DFT results

Q: What does hybrid DFT (HSE06) give for a vacancy–Ga defect pair (v_In–Ga_In) in bixbyite In2O3 in Ia-3 (in the lowest form on its migration path) (remark: a rival form or path lies close; not checked against measurements)?
A: The defect relaxation volume in charge state -3 at EF = E_VBM is -0.7 Å³ and the relaxation volume ΔV_rel of the -3 charge state, Fermi energy at the conduction band edge is -18.5 Å³.

Q: What does RPBE//rev-vdW-DF2 give for an adlayer of CH2CHCHCH2 on Rh(111) (1.01 nm² cell)?
A: The integral adsorption energy per adsorbate at 1.0 nm⁻² (negative if bound) is -0.99 eV, the integral adsorption energy per adsorbate at 2.0 nm⁻² (negative if bound) is -0.87 eV, the integral adsorption energy per adsorbate at 3.0 nm⁻² (negative if bound) is -0.68 eV and the integral adsorption energy per adsorbate at 4.0 nm⁻² (negative if bound) is 0.02 eV.

Q: What does LAK on r2SCAN geometries give for an O atom (bonded to 1 In, 2 Ga and 1 Zn; 3.66 Å from the defect) at interstitial H (charge +1; as a hydroxyl; nearest metals Ga at 2.4 Å, Zn at 2.5 Å, Zn at 2.8 Å, Zn at 2.9 Å and Zn at 2.9 Å) in a-InGaZnO (In:Ga:Zn = 1:3:2) (remark: such values missed their lab check; a learned potential made the glass)?
A: The ¹⁷O quadrupole coupling constant (C_Q) is 2.68 MHz.

Task: estimate the r2SCAN+rVV10 result for the etch step (*Si)2(*SiF)Si• + CF4(g) → (*Si)2(*SiF)SiF + CF3(g) (the dangling bond taking F from CF4) on Si(100)(2×1)-F, one F atop each dimer atom (1.18 nm² cell).
Answer: zero-point energy correction to the activation barrier, relative to the adsorbed state -0.06 eV, ZPE correction to ETS (referenced to separated reactants) -0.05 eV, zero-point energy change upon adsorption prior to reaction 0.02 eV and zero-point energy correction to the reaction energy, from separated reactants to separated products -0.05 eV

Task: estimate the hybrid DFT (HSE06) result for an O vacancy with 2 N in place of 2 O beside it near the interface of amorphous Al2O3 on bixbyite In2O3(001) (0.0 Å into the bixbyite In2O3 from interface 1) (remark: one site in one model; one charge is only metastable; includes a wider rearrangement of the stack; this method missed its lab check).
Answer: thermodynamic charge transition level ε(+4/+3) above the valence-band maximum of bixbyite In2O3 2.82 eV and thermodynamic charge transition level ε(+3/+2) above the valence-band maximum of bixbyite In2O3 3.06 eV

Task: estimate the PBEsol on rescaled r2SCAN geometries result for H trapped at a vacancy of Al in Ti2AlN in P63/mmc (H next to 3 Ti) (remark: not checked against measurements).
Answer: interstitial H–vacancy binding energy without zero-point correction (positive = attractive) 1.12 eV and zero-point-corrected vacancy binding energy E_bind of interstitial H (ZPE from r2SCAN, positive when binding is favorable) 1.08 eV

Q: What does HSE06 ΔSCF on r2SCAN geometries give for a Ga atom (neighbours O at 1.79, 1.89, 1.94, 2.06 and 2.11 Å; nearest metal Ga at 2.97 Å; 2.51 Å from the defect) at interstitial H (charge +1; as a hydroxyl; nearest metals Ga at 2.5 Å, Ga at 2.6 Å, Ga at 2.7 Å, In at 2.8 Å and Zn at 2.8 Å) in a-InGaZnO4 obtained at a quenching rate of 270 K ps⁻¹ (remark: not checked against measurements; a learned potential made the glass; without the cell's charged background, about 0.2 eV higher per unit of positive charge)?
A: The Ga 2p core-level binding energy shift relative to the Ga average in the defect-free film is 0.34 eV.

Task: estimate the B2GP-PLYP-D3(BJ)//ωB97X-D3(BJ) result for the gas-phase electron-impact dissociative ionization e + AsHBr → AsH⁺ + Br + 2e (remark: not checked against measurements).
Answer: thermochemical threshold Eth(0 K) 12.06 eV

Q: What does PBEsol with a finer k-mesh on r2SCAN+rVV10 geometries give for a shorted ZrO2-based FeCAP (Pca21 phase, (111) orientation) with NiSi2(111) electrodes terminated by silicon (6 cation planes thick, fluorite-type NiSi2 strained to fit the film, abrupt single-domain model, polarization counted from cubic fluorite) (remark: the same calculation in r2SCAN+rVV10 missed its lab check; the electrode is strained by up to 5.6%; includes any change in the interface's bonding)?
A: The electron barrier change ΔΦn upon polarization switching (away from the electrode minus toward it) is -0.32 eV.

Task: estimate the DFT-PBEsol result for the rutile modification of TiO2 ((110) film at -1% biaxial strain, space group Imma, the ideal rutile cell's axes a ≤ b, single domain at 0 K and fixed strain) (remark: the same calculation in r2SCAN+rVV10 missed its lab check; undoped rutile TiO2 comes out much too soft).
Answer: mean static relative permittivity 187, out-of-plane static dielectric constant 171, εs along a 141, static dielectric tensor component εbb 141 and static dielectric constant along c 280

Task: estimate the r2SCAN ΔSCF on r2SCAN+rVV10 geometries result for a surface Si atom (bonded to 2 Si and Ge, and to O of the adsorbate; 1.4 Å below the adsorbate-free surface's top heavy atom) beside reacted O2 (inserted into a surface Si-Si bond) on Si0.5Ge0.5(100)-(2×1), with one H on each dimer atom (coverage 0.82 per nm²) (remark: one random arrangement of the alloy; other products may be lower).
Answer: EB(Si 2p3/2) (adsorbate-free surface E_vac = 0, calibrated to one experimental line) 104.71 eV, Si 2p3/2 core-level shift with respect to the substrate line 0.75 eV, initial-state part of BE(Si 2p3/2) − BE(substrate Si 2p3/2) 0.43 eV and final-state relaxation term in BE(Si 2p3/2) − BE(substrate Si 2p3/2) 0.32 eV

Task: estimate the BEEF-vdW on rescaled rev-vdW-DF2 geometries result for the Ru(10-10) slab with a single Pt-for-Ru substitution at 0.7 Å depth (remark: the same calculation in rev-vdW-DF2 missed its lab check on pure metals).
Answer: energy to replace one ruthenium atom with platinum using the elemental solids as reservoirs -0.38 eV and energy of segregation from the corresponding site 4.6 Å deep to this site (negative if favorable) -0.36 eV

Q: What does CCSD(T)//ωB97X-D3(BJ) give for the gas-phase dissociative electron attachment e⁻ + RuMe(CO)2 → Ru(CO)2 + CH3⁻ (remark: not checked against measurements)?
A: The thermochemical threshold Eth(0 K) is 2.03 eV.

Q: What does DFT-PBEsol give for the band of the O-H stretch of hydrogen-bonded OH bonded to two Al (one mode per cell) at the reacting site before the step O-H* + SiMe3Cl → O-SiMe3* + HCl on hydroxylated (0001) surface of α-Al2O3 at a bridging OH coverage of 15.3 nm⁻² (1.4 nm² cell) (remark: not checked against measurements)?
A: The surface-normal component of the infrared intensity per cell is 0.2 km/mol.

Q: What does ωB97M-V/SMD//B3LYP-D4 give for the wet-etch step in which aqueous HF and H3O⁺ together break the Ge-O bond of the SiGe oxide model GeF3-OSiH3 (3 further explicit waters, etchant at 1 mol/L, its parts already together, associative path) (remark: this method missed its lab check; rough, as its top isn't a saddle)?
A: The gas-phase electronic contribution to ΔG‡ at 25 °C is -39.3 kJ/mol, the continuum solvation term of the activation Gibbs energy ΔG‡ at 25 °C is 19.6 kJ/mol, the ZPE contribution to ΔG‡ at 25 °C is 8.7 kJ/mol, the thermal contribution to the activation enthalpy (excluding zero-point energy) at 25 °C is 2.7 kJ/mol and the ΔG‡ − ΔH‡ at 25 °C (entropic term, −TΔS‡) is 50.3 kJ/mol.

Task: estimate the ωB97M-V/SMD//B3LYP-D4 result for the H3PO4-assisted attack of water on Si(OH)3-OGa(OH)2(H2O) (a cluster representing gallium silicate) that breaks the Si–O bond in aqueous solution (3 further explicit waters, etchant at 1 mol/L, an alternative to the lowest path found, associative path) (remark: this method missed its lab check; the metal has fewer neighbors than in many solids, so may react far more easily than its film; the metal may hold too few waters; forms with a further bridge, which can be much lower, were left out).
Answer: Gibbs free energy of activation ΔG‡ at 25 °C for the greatest climb from the reactants or any previously reached minimum 81.0 kJ/mol

Q: What does PBEsol ΔSCF on r2SCAN+rVV10 geometries give for a Cl atom (bonded to Hf) of intact adsorbed HfCl4 on bare monoclinic-phase ZrO2 (-111) substrate (coverage 0.75 per nm²) (remark: not checked against measurements; partly dissociated, with a bond stretched by over 18%)?
A: The Cl 2p3/2 XPS chemical shift referenced to the Cl atom bonded to Hf in the free HfCl4 molecule is -2.49 eV.

Task: estimate the scalar-relativistic Hartree-Fock result for an isolated neutral Ne–Ti atom pair (lowest electronic state found, head-on collision, by centre-of-mass energy) (remark: not checked against measurements).
Answer: distance of closest approach r0 at E = 1000 eV 0.3983 angstrom and distance of closest approach r0 at E = 3000 eV 0.2444 angstrom

Q: What does ωB97M-V//PBE0-D3(BJ) give for the gas-phase reaction [Zr(OEt)4]2 → 2 Zr(OEt)4 (remark: not checked against measurements)?
A: The ΔH_diss(298 K) is 161.1 kJ/mol, the free energy change ΔG for the reaction at 298 K, 1 bar is 87 kJ/mol, the free energy change ΔG for the reaction at 500 K, 1 bar is 38 kJ/mol and the free energy change ΔG for the reaction at 700 K, 1 bar is -9 kJ/mol.

Q: What does harmonic transition-state theory on r2SCAN+rVV10//rev-vdW-DF2 give for the elementary step Al(CH3)2ClI* + ScI2* → Al(CH3)ClI* + Sc(CH3)I2* on Al/Sc-terminated Al3Sc(111) (remark: the same calculation in rev-vdW-DF2 missed its lab check on barriers; close to its periodic image, so may depend on the cell's size; the barrier may be too low, as DFT didn't follow the whole path; only an estimate, as no saddle converged)?
A: The log10(k_rev/s⁻¹) at 300 °C, per site at unit coverages is -2.1.

Q: What does PBE0-D3(BJ) give for the gas-phase reaction SiMe(NMe2)3 + NH3 → Si(NH2)(NMe2)3 + CH4?
A: The ΔH(298 K) of reaction is -63.4 kJ/mol and the entropy change of the reaction at 298 K and 1 bar is -6 J/(mol K).

Q: What does transition-state theory on optB88-vdW//r2SCAN+rVV10 give for the reaction MoO2Cl2 → MoO2Cl* + Cl* at a full inhibitor layer of trimethoxy(propyl)silane (bound by Si(nPr)(OMe)3 + H* → SiC5H13O2* + CH4O; 2.5 per nm²) on amorphous HfO2 with 6.7 OH per 100 Å² of surface (1.19 nm² cell, gas at 10 Pa) (remark: not checked against measurements; from a constrained structure, not a true saddle; in the adsorbed product the ligand only bridges to the surface; one patch of a glass that a learned potential made; the product can fall back, so it assumes a further step that takes 1 s; the top may be a constrained point on the way into the layer; with estimated vibrations)?
A: The log10 of the site-normalised net rate (s⁻¹) at 250 °C, parallel reactions not considered is -3.7, the log10 of the site-normalised net rate (s⁻¹) at 400 °C, parallel reactions not considered is -5.9 and the log10 of the site-normalised net rate (s⁻¹) at 550 °C, parallel reactions not considered is -7.3.

Task: estimate the a collision-limit estimate on PBE0-D3(BJ) result for the gas-phase reaction Co(iPr-amd)3 → Co(iPr-amd)2 + iPr-amd (iPr-amd: N,N'-diisopropylacetamidinato) (remark: not checked against measurements; the functionals disagree widely).
Answer: upper bound on log10(k∞/s⁻¹) at 200 °C 10.9

Task: estimate the HSE06 on r2SCAN geometries result for an O atom (bonded to 1 In and 3 Zn; 3.79 Å from the defect) at an O vacancy (charge 0; the missing O was bonded to 1 In and 2 Zn; nearest metals In at 1.8 Å, Zn at 1.8 Å, Zn at 2.2 Å, Zn at 2.8 Å and In at 3.4 Å) in a-InGaZnO (In:Ga:Zn = 1:1:2) (remark: such values missed their lab check; a learned potential made the glass).
Answer: ¹⁷O quadrupole coupling constant (C_Q) -2.98 MHz